1. tetragonal MoSi2 (I4/mmm), V_Mo–F complex, F coordinated by 1 Si: DFT-r2SCAN (remark: rough, from a coarse k-mesh) trace of the relaxation volume tensor 3.4 Å^3
2. zinc-blende GaSb (F-43m), S substitutional on Sb (S_Sb), most stable configuration of each charge state: DFT-HSE06 (remark: not checked against measurements) ΔV_rel (q = +1, EF = EV) -12.2 Å^3, ΔV_rel (q = +1, EF = EC) 12.3 Å^3, ∂E^f/∂ε_biax, (001) plane, tensile ε > 0, q = +1, EF = VBM 47 meV/%, dE^f/dε under [110] uniaxial tension, charge state +1, EF = EV 23 meV/%
3. α-quartz GeO2, N–N defect pair (N_O–N_O), most stable configuration of each charge state: DFT-r2SCAN (remark: not checked against measurements) Ω_rel at q = 0 -17.1 Å^3, rate of change of formation energy with (001) in-plane biaxial tensile strain at charge 0 91 meV/%, dE_f/dε for uniaxial stress ∥ [100] (ε > 0 in tension, q = 0, min. over orientations) -27 meV/%, strain sensitivity of the defect formation energy under [100] uniaxial tensile stress, signed maximum over orientations (q = 0) 97 meV/%
4. HfZrO4 (Pc), Ti–Al defect pair (Ti_Hf–Al_Hf), ordered alloy, lowest-energy configuration for each charge state: DFT-HSE06 (remark: not checked against measurements) ΔV_rel (q = -2, EF = EV) -0.3 Å^3, ΔV_rel (q = -2, EF = EC) -3.8 Å^3
5. cubic C (Fd-3m), Zr substitutional (Zr_C), most stable configuration of each charge state: DD-r2SCAN Ω_rel at q = 0 16.0 Å^3, rate of change of formation energy with (001) in-plane biaxial tensile strain at charge 0 -837 meV/%, dE_f/dε for uniaxial stress ∥ [110] (ε > 0 in tension, q = 0, min. over orientations) -535 meV/%, strain sensitivity of the defect formation energy under [110] uniaxial tensile stress, signed maximum over orientations (q = 0) -294 meV/%
6. wurtzite GaN, Zn–Fe defect pair (Zn_Ga–Fe_Ga), most stable configuration of each charge state: DFT-r2SCAN (remark: not checked against measurements) Ω_rel at q = 0 1.1 Å^3, rate of change of formation energy with (001) in-plane biaxial tensile strain at charge 0 9 meV/%, dE_f/dε for uniaxial stress ∥ [100] (ε > 0 in tension, q = 0, min. over orientations) -18 meV/%, strain sensitivity of the defect formation energy under [100] uniaxial tensile stress, signed maximum over orientations (q = 0) 40 meV/%
7. diamond cubic Si, S–Au defect pair (S_Si–Au_Si), most stable configuration of each charge state: DFT-r2SCAN Ω_rel at q = 0 2.8 Å^3, (dE_f/dε_∥)_min over orientations, (001) biaxial strain, tension positive, q = 0 -67 meV/%, upper bound over defect orientations of the formation energy change per unit tensile biaxial strain in the (001) plane, defect charge 0 1 meV/%, dE_f/dε for uniaxial stress ∥ [110] (ε > 0 in tension, q = 0, min. over orientations) -50 meV/%, strain sensitivity of the defect formation energy under [110] uniaxial tensile stress, signed maximum over orientations (q = 0) 30 meV/%
8. theta-Al2O3, N–N defect pair (N_O–N_O), most stable configuration of each charge state: DFT-r2SCAN (remark: not checked against measurements) Ω_rel at q = 0 3.8 Å^3, rate of change of formation energy with (001) in-plane biaxial tensile strain at charge 0 -239 meV/%, dE_f/dε (uniaxial stress ∥ [100], tensile ε > 0, q = 0) -120 meV/%
9. monoclinic ZrO2 (P21/c), Mg on Zr's site next to Ti on Zr's site, in its lowest form at each charge: DFT-HSE06 (remark: not checked against measurements) ΔV_rel (q = -2, EF = EV) -4.2 Å^3, ΔV_rel (q = -2, EF = EC) -3.1 Å^3, ∂E^f/∂ε_biax, (001) plane, tensile ε > 0, q = -2, EF = VBM 37 meV/%, dE^f/dε under [100] uniaxial tension, charge state -2, EF = EV -46 meV/%
10. Al3Ti (I4/mmm), interstitial N next to a vacancy of Ti, D022 structure: DFT-r2SCAN point-defect relaxation volume from a 256-site supercell calculation -0.1 Å^3, separation between the defect atom and its nearest Al neighbour 1.91 Å, N–vacancy-centre distance 1.88 Å
11. cubic ScAl (Pm-3m), Cl at a vacancy of Al near Al on Sc's site: DFT-r2SCAN (remark: may depend on the cell's size) point-defect relaxation volume from a 216-site supercell calculation 7.2 Å^3, separation between the defect atom and its nearest Al neighbour 2.44 Å, Q_Bader(Cl), defect atom -1.15 e
12. wurtzite AlN, Zr–Y defect pair (Zr_Al–Y_Al), most stable configuration of each charge state: DFT-HSE06 (remark: not checked against measurements) ΔV_rel (q = -1, EF = EV) 22.7 Å^3, ΔV_rel (q = -1, EF = EC) 15.7 Å^3, ∂E^f/∂ε_biax, (001) plane, tensile ε > 0, q = -1, EF = VBM -742 meV/%, rate of change of the formation energy with uniaxial-stress tensile strain along [100], q = -1, Fermi energy at the valence band edge, lowest value over orientations -275 meV/%, maximum strain derivative of the defect formation energy over orientations, uniaxial tension along [100], charge state -1, Fermi level at the VBM -258 meV/%
13. hexagonal La2O3, Y–Y defect pair (Y_La–Y_La), most stable configuration of each charge state: DD-r2SCAN (remark: not checked against measurements) ΔV_rel (q = +1, EF = EV) -11.3 Å^3, ΔV_rel (q = +1, EF = EC) -10.8 Å^3
14. zinc-blende GaAs (F-43m), Li–Ga defect pair (Li_i–Ga_As), most stable configuration of each charge state: DFT-r2SCAN Ω_rel at q = 0 10.9 Å^3, (dE_f/dε_∥)_min over orientations, (001) biaxial strain, tension positive, q = 0 -73 meV/%, upper bound over defect orientations of the formation energy change per unit tensile biaxial strain in the (001) plane, defect charge 0 -48 meV/%, dE_f/dε for uniaxial stress ∥ [110] (ε > 0 in tension, q = 0, min. over orientations) -49 meV/%, strain sensitivity of the defect formation energy under [110] uniaxial tensile stress, signed maximum over orientations (q = 0) 2 meV/%
15. β-Ga2O3, Fe–F defect pair (Fe_Ga–F_O), most stable configuration of each charge state: DD-r2SCAN (remark: not checked against measurements) ΔV_rel (q = +1, EF = EV) 3.1 Å^3, ΔV_rel (q = +1, EF = EC) 10.3 Å^3
16. diamond-cubic Ge (Fd-3m), S on Ge's site next to interstitial H, in its lowest form at each charge: DD-r2SCAN ΔV_rel (q = +1, EF = EV) 11.0 Å^3, ΔV_rel (q = +1, EF = EC) 18.7 Å^3, ∂E^f/∂ε_biax, (001) plane, tensile ε > 0, q = +1, EF = VBM -66 meV/%, rate of change of the formation energy with uniaxial-stress tensile strain along [110], q = +1, Fermi energy at the valence band edge, lowest value over orientations -76 meV/%, maximum strain derivative of the defect formation energy over orientations, uniaxial tension along [110], charge state +1, Fermi level at the VBM 11 meV/%
17. CaF2 (Fm-3m), interstitial Ar, in the lowest form on its migration path: DFT-PBEsol (remark: not checked against measurements) Ω_rel at q = 0 21.2 Å^3
18. bcc Ta, vacancy–In defect pair (Vac_Ta–In_Ta), in the energetically most favorable arrangement on its migration route: DFT-PBEsol (remark: a rival form or path lies close; this method missed its lab check) trace of the relaxation volume tensor -5.1 Å^3
19. tetragonal HfSiO4 (I41/amd), Fe substitutional on Hf (Fe_Hf), most stable configuration of each charge state: DFT-r2SCAN (remark: not checked against measurements) ΔV_rel (q = -1, EF = EV) -2.4 Å^3, ΔV_rel (q = -1, EF = EC) -6.4 Å^3
20. orthorhombic Ni2Si (Pnma), P_i migration, ground state P on a Si site with the Si kicked out, highest saddle point for migration along [010], P coordinated by 5 Ni and 2 Si, host Ni displaced from lattice sites: DFT-r2SCAN (remark: rough, from a coarse k-mesh) trace of the relaxation volume tensor 19.8 Å^3
21. cubic Sc2O3 (Ia-3), W at an interstitial site (W_i), in the energetically most favorable arrangement on its migration route: DFT-HSE06 (remark: not checked against measurements) ΔV_rel (q = +2, EF = EV) 13.7 Å^3, ΔV_rel (q = +2, EF = EC) 16.3 Å^3
22. 4H-SiC, N–Si defect pair (N_i–Si_C), most stable configuration of each charge state: DFT-HSE06 (remark: not checked against measurements) ΔV_rel (q = +1, EF = EV) 17.8 Å^3, ΔV_rel (q = +1, EF = EC) 18.2 Å^3, ∂E^f/∂ε_biax, (001) plane, tensile ε > 0, q = +1, EF = VBM -422 meV/%, rate of change of the formation energy with uniaxial-stress tensile strain along [100], q = +1, Fermi energy at the valence band edge, lowest value over orientations -277 meV/%, maximum strain derivative of the defect formation energy over orientations, uniaxial tension along [100], charge state +1, Fermi level at the VBM 45 meV/%
23. tetragonal NbAl3 (I4/mmm), B at an interstitial site (B_i), lowest-energy site, B coordinated by 4 Al and 2 Nb: DFT-r2SCAN (remark: rough, from a coarse k-mesh) trace of the relaxation volume tensor 11.4 Å^3
24. monoclinic HfO2 (P21/c), Cu–Sc defect pair (Cu_i–Sc_Hf), most stable configuration of each charge state: DFT-HSE06 (remark: not checked against measurements) ΔV_rel (q = +2, EF = EV) 6.1 Å^3, ΔV_rel (q = +2, EF = EC) 6.2 Å^3, ∂E^f/∂ε_biax, (001) plane, tensile ε > 0, q = +2, EF = VBM -110 meV/%, dE^f/dε under [100] uniaxial tension, charge state +2, EF = EV -50 meV/%
25. face-centered cubic Ag, monovacancy paired with a vanadium substitutional, in the energetically most favorable arrangement on its migration route: RPBE (remark: a rival form or path lies close; the same calculation in PBEsol missed its lab check) trace of the relaxation volume tensor -6.0 Å^3
26. cubic Cu2O (Pn-3m), Na–Cl defect pair (Na_Cu–Cl_O), most stable configuration of each charge state: HSEsol (remark: not checked against measurements) ΔV_rel (q = +1, EF = EV) 25.9 Å^3, ΔV_rel (q = +1, EF = EC) 29.5 Å^3, (dE_f/dε_∥)_min over orientations, (001) biaxial strain, tension positive, q = +1, EF = E_VBM -54 meV/%, max. slope of formation energy vs. (001) biaxial tensile strain across orientational variants of the defect, q = +1, EF = VBM -51 meV/%, rate of change of the formation energy with uniaxial-stress tensile strain along [110], q = +1, Fermi energy at the valence band edge, lowest value over orientations -25 meV/%, maximum strain derivative of the defect formation energy over orientations, uniaxial tension along [110], charge state +1, Fermi level at the VBM -8 meV/%
27. zinc-blende AlAs (F-43m), Be on Al's site next to Si on Al's site, in its lowest form at each charge: DD-r2SCAN (remark: not checked against measurements) Ω_rel at q = 0 -15.4 Å^3, (dE_f/dε_∥)_min over orientations, (001) biaxial strain, tension positive, q = 0 78 meV/%, upper bound over defect orientations of the formation energy change per unit tensile biaxial strain in the (001) plane, defect charge 0 80 meV/%, dE_f/dε for uniaxial stress ∥ [110] (ε > 0 in tension, q = 0, min. over orientations) 38 meV/%, strain sensitivity of the defect formation energy under [110] uniaxial tensile stress, signed maximum over orientations (q = 0) 40 meV/%
28. Ni3Si (Pm-3m), Cl migration by the interstitial mechanism, at the highest saddle for diffusion in three dimensions, Cl next to 4 Ni and 1 Si, host Ni displaced off the lattice sites: DFT-r2SCAN (remark: rough, from a coarse k-mesh) trace of the relaxation volume tensor 26.1 Å^3
29. alpha-quartz SiO2 (P3221), P–C defect pair (P_Si–C_O), most stable configuration of each charge state: DFT-r2SCAN (remark: not checked against measurements) ΔV_rel (q = +1, EF = EV) -0.2 Å^3, ΔV_rel (q = +1, EF = EC) 14.7 Å^3
30. rock-salt TaC (Fm-3m), He at an interstitial site (He_i), in the energetically most favorable arrangement on its migration route: DFT-PBEsol (remark: not checked against measurements) trace of the relaxation volume tensor 5.4 Å^3
31. orthorhombic ZrAl (Cmcm), O at a vacancy of Al near Al on Zr's site: DFT-r2SCAN (remark: may depend on the cell's size) point-defect relaxation volume from a 192-site supercell calculation -13.8 Å^3, separation between the defect atom and its nearest Zr neighbour 2.09 Å
32. cubic InP (F-43m), vacancy–Fe defect pair (Vac_In–Fe_In), in the energetically most favorable arrangement on its migration route: DFT-r2SCAN (remark: a rival form or path lies close; this method missed its lab check) ΔV_rel (q = -3, EF = EV) -30.4 Å^3, ΔV_rel (q = -3, EF = EC) -71.4 Å^3